DFT results

body-centered cubic Ta was studied in HISS, where its calculated band gap equals 0.00 eV. In experiments on it, the band gap is 0 eV (a metal, no gap).
the (11-20) intermetallic Pd₂CuIn surface (space group P3m1) (8.7 Å thick layer) was studied in HSE06, where its calculated band gap equals 0.00 eV.
the (10-10) In₃SbTe₂ surface (space group P-3m1) (3.7 Å thick layer) was studied in HISS, where its calculated band gap equals 0.00 eV.
The (10-10) surface plane of cadmium tin selenide CdSn₃Se₄ (space group R-3m) (6.0 Å thick layer) was studied in HISS, where its calculated band gap equals 0.33 eV.
A two-dimensional crystal of nickel aluminum selenide Ni₂Al₂Se₅ (space group P-3m1) (thickness 1 layer) was studied in HSE06 (remark: not the ground state; doubtful), where its calculated band gap equals 0.00 eV.
Within optB88-vdW, the (10-10) intermetallic Y₃Ir₂AgIn₃ surface (space group P-62m) (13.1 Å thick layer) is found to have a calculated band gap of 0.00 eV.
Within N12, the (100) surface plane of lead tin telluride PbSn₂Te₃ (space group Immm) (11.2 Å thick layer) (remark: doubtful) is found to have a calculated band gap of 0.00 eV.
Within HSE06, the (10-10) intermetallic ScPtNiGa surface (space group P6₃mc) (3.6 Å thick layer) is found to have a calculated band gap of 0.00 eV.
A thin (11-20)-oriented layer of magnesium lead sulfide Mg₂PbS₃ (film thickness ~8 Å, plane indexed on the ordered lattice) was studied in r²SCAN, where its calculated band gap equals 2.02 eV.
the (11-20) CaAlAsO surface (space group P6₃mc) (3.9 Å thick layer) was studied in r²SCAN, where its calculated band gap equals 2.66 eV.
the magnesium mercury selenide MgHgSe₂ (space group I-42d) was studied in r²SCAN, where its calculated band gap equals 1.21 eV.
A (100) film of Co3PtNi2 (about 11 Å thick (on the ordered crystal's own axes), with Pd for the outermost Ni) was studied in HISS, where its calculated band gap equals 0.00 eV.